r2SCAN run on monoclinic Pb3(PO4)2 [C2/c], species: PbO, start: crystal finished: energy to give off solid PbO = 0.78 eV per formula unit of PbO, mass that the first step gives off as PbO = 27.5 %